Computed values

r²SCAN+U run on Tl2WCl2F4 (C2/m) finished: formation energy per atom = -2.04 eV/atom